First-principles data

## gaseous Ir(SiH3)(CO)2⁻, doublet, anion of: dicarbonyl(silyl)iridium
ωB97X-D3(BJ) results
distance between Ir and Si: 2.305 Å
distance from central Ir to ligand C: 1.883 Å
C–Ir–C valence angle: 157 degrees
C-Ir-Si bond angle: 93 degrees